Simulation summary

rutile (titania), complex of an O vacancy defect and H in an interstitial position, charge state +1, C_2v symmetry; RPBE at r2SCAN's lattice (remark: the perfect host has unstable modes in r2SCAN; the H fills the vacancy); H–Ti separation averaged over 3 neighbours of the defect's hydrogen atom (78-site supercell, single-k-point sampling) 2.085 Å